DFT results

DFT-r2SCAN run on Hf2MoZn (P4/mmm) finished: Hf 5d projected DOS at the Fermi level (states/eV per Hf atom) = 0.86, Mo 4d projected DOS at the Fermi level (states/eV per Mo atom) = 0.94, Zn 3d projected DOS at the Fermi level (states/eV per Zn atom) = 0.028